- hydroxylated monoclinic HfO2(-111) surface (2.3 terminal OH/nm², 2.3 bridging OH/nm²), Hf atom (in C2H7HfNO; bonded to O and N, and to 3 O of the surface) of the adsorbed product of the step (O)2Hf(NMe2)2* + H2O → (O)2Hf(NMe2)(OH)* + HNMe2 (earlier: Hf(NMe2)4 binds at O-H and loses NMe2 as HNMe2, then the grafted group loses NMe2 as HNMe2 to another O-H), surface coverage 0.76 nm⁻²: r2SCAN on r2SCAN+rVV10 geometries (remark: the product may have lower forms) initial-state Bader charge of Hf (no core hole) 2.51 e, q_Bader(Hf) with the core hole (hole charge included) 2.63 e, ΔN_Bader of the adsorbate (core-hole state minus ground state, overestimates charge transfer) 0.53